{"formula": "Mg-W-Pt compound Mg3WPt12", "sg": "P4/mmm", "case": "neutral vacancy on the platinum sublattice (site 2 of 5), calculated in a cell of 32 atoms", "xc": "PBEsol", "density of electronic states g(E) within roughly 0.4 eV on either side of the Fermi level [states/eV per atom]": 0.680}
{"formula": "PdAsO4", "sg": "I41md", "case": "(110) surface, 4.6 Å film", "xc": "r2SCAN+D3(BJ)-ATM", "workfunction [eV]": 7.3}
{"formula": "Ta-Cu-Au-Ga compound Ta8CuAuGa2", "sg": "P422", "xc": "r2SCAN", "atomic volume [Å3/atom]": 17}
{"formula": "Zr2IrP (zirconium iridium phosphide)", "sg": "P21/m", "case": "(010) facet, 3.8 Å thick layer", "xc": "r2SCAN+rVV10", "remark": "doubtful: it includes the strain energy of another functional's geometry", "specific surface energy [J m-2]": 2.1}
{"formula": "Ti-Ir-Pt compound TiIrPt", "sg": "P63/mmc", "xc": "optB88-vdW", "remark": "doubtful: it includes the strain energy of another functional's geometry", "E_form [eV atom⁻¹]": -0.8}
{"formula": "CuHg2GaTe4", "sg": "I-4", "case": "neutral Cu interstitial, 32-atom cell", "xc": "HSE06", "calculated largest energy gap near the Fermi level [eV]": 0.459, "calculated ε(lowest unoccupied) − ε(highest occupied) [eV]": 0.000}
{"formula": "PtNi5GeSi5", "sg": "Pm", "case": "neutral antisite platinum on the nickel sublattice (next to 1 Ge and 5 Si), calculated in a cell of 24 atoms", "xc": "r2SCAN", "mean outward relaxation of the nearest neighbours around the defect [Å]": 0.078, "greatest distance moved by any host atom [Å]": 0.099}
{"formula": "ordered YAs0.2Sb0.8(100) slab", "sg": "I4/mmm", "case": "6.4 Å thick layer", "xc": "r2SCAN", "calculated VBM–CBM gap [eV]": 0.0}
{"formula": "W-Co-Al compound WCo3Al2", "sg": "P4/mmm", "case": "(110) facet, 3.9 Å thick layer", "xc": "PET-OMat-S (machine-learned potential)", "specific surface energy [J m-2]": 2.4}
{"formula": "Ti8C5O3", "sg": "R-3m", "case": "neutral vacancy on the titanium sublattice (next to 4 C and 2 O), calculated in a cell of 32 atoms", "xc": "r2SCAN", "density of electronic states g(E) within roughly 0.4 eV on either side of the Fermi level [states/eV per atom]": 0.308}
{"formula": "SnSTe", "sg": "C2", "case": "neutral antisite tin on the tellurium sublattice (site 2 of 2), calculated in a cell of 24 atoms", "xc": "r2SCAN+SOC", "remark": "doubtful: the average over energy may be far from the value at the Fermi level itself, and can even change the other way", "density of electronic states g(E) within roughly 0.4 eV on either side of the Fermi level [states/eV per atom]": 0.188}
{"formula": "zinc-blende boron monoarsenide", "case": "mercury-for-boron substitution, 1-in-16 replacement", "xc": "r2SCAN", "lattice parameter along the a axis [Å]": 4.867, "average distance from the dopant site to its 4 nearest neighbors [Å]": 2.433, "change in average atomic volume [%]": 5.155}
{"formula": "Mg-Fe-Cu-In compound Mg2FeCu7In2", "sg": "Pm", "case": "widely separated impurity pair", "xc": "PBEsol+DMFT", "largest local d moment surviving at long times in the paramagnet [μB]": 2.292, "largest instantaneous d-electron local moment [μB]": 2.533}
{"formula": "Zr3TiSb2As2", "sg": "P3m1", "case": "neutral antisite antimony on the titanium sublattice, 32-atom supercell, referenced to the pure elements", "xc": "HSE06", "remark": "doubtful: it includes the strain energy of another functional's geometry", "E_f [eV]": 3.6}
{"formula": "Sc3GaAl4N8 (scandium gallium aluminum nitride)", "sg": "Cm", "case": "titanium-for-scandium substitution (site 1 of 3), 1-in-6 replacement", "xc": "MACE-MPA-0+D3(BJ) (machine-learned potential)", "substitution energy E_sub [eV]": 0.4}
{"formula": "NaSrTa2O6 (sodium strontium tantalum oxide)", "sg": "Cmmm", "case": "neutral interstitial oxygen, calculated in a cell of 30 atoms", "xc": "r2SCAN", "density of electronic states g(E) within roughly 0.4 eV on either side of the Fermi level [states/eV per atom]": 0.096}